Simulation summary

| crystal | symmetry | experimental value | theory | result |
|---|---|---|---|---|
| RuLaSrO4 | I4mm | - | DFT (r2SCAN) | ΔHf -2.56 eV atom⁻¹ |
| Ba2VMoO6 | Fm-3m | - | DFT (r2SCAN) | ΔHf -2.84 eV atom⁻¹ |
| GdBi2O7I | Cm | - | r2SCAN+rVV10 | maximum atomic magnetic moment μ_max 6.88 μB; spontaneous magnetization 0.00 T; energy of the lowest non-ferromagnetic order relative to the ferromagnetic state -1 meV per magnetic atom |
| ZrIBr | R-3 | - | r2SCAN+rVV10 | total magnetic moment per atom 0.00 Bohr magnetons per atom |
| WMn5Te8 | C2 | - | hybrid DFT (HSE06) | theoretical Eg 0.00 eV |
| LaLiS2 | Pna21 | - | DFT (r2SCAN) | total magnetic moment per atom 0.00 Bohr magnetons per atom |
| RuIr2Si | I4/mcm | - | DFT (r2SCAN) | modulus of rigidity (G) 110 GPa; Young's modulus E 295 GPa |
| CoMnP | F-43m | CoMnP (Pnma): saturation moment per atom = 1 μB (approximate) | DFT-PBE | total magnetic moment per atom 1.00 Bohr magnetons per atom |
| HgBa2As2 | Cmce | - | r2SCAN+rVV10 | ΔHf -1.03 eV atom⁻¹ |
| La2MgBi2 | P4/mbm | - | DFT (r2SCAN) | density 7.39 g/cm³; ΔE vs. competing phases 151 meV/atom; E_coh per atom 3.73 eV atom⁻¹; total density of states (TDOS) at EF 0.16 per eV per atom |
| BiAcNa2O4 | C2 | - | DFT (r2SCAN) | total magnetic moment per atom 0.00 Bohr magnetons per atom |
| Sc2Gd4O9 | C2/m | - | DFT (r2SCAN) | theoretical Eg 3.96 eV |
| UNaAsO6 | P312 | - | DFT (r2SCAN) | volume per atom 13.5 Å³ per atom |
| Ga2MgTe4 | Pc | - | r2SCAN+rVV10 | volume per atom 31.9 Å³ per atom |
| CdTl4Te3 | I4/mcm | - | hybrid DFT (HSE06) | theoretical Eg 0.00 eV |
| TiLuO2 | Fm-3m | - | DFT (r2SCAN) | maximum atomic magnetic moment μ_max 0.76 μB; spontaneous magnetization 0.27 T; absolute DOS spin polarization at EF 100 %; energy of the lowest non-ferromagnetic order relative to the ferromagnetic state 5 meV per magnetic atom |